First-principles data

Q: What does CHGNet 0.3.0 (machine-learned potential) give for the (001) face of eta-diiron carbide (5.6 Å film)?
A: The surface energy σ is 1.9 J m-2.